RPBE predicts that diffusive transport of tantalum along the Rh(111)/TiN(111) coincidence interface (TiN terminated by N) (matched at 16:13 surface cells, rotated by 13.9°, TiN strained by -0.4% and -0.4%) (remark: the same calculation in r2SCAN missed its lab check; an idealized interface) has a segregation energy, E_seg, with respect to the most stable bulk site in Rh (negative for attraction) of -0.93 eV.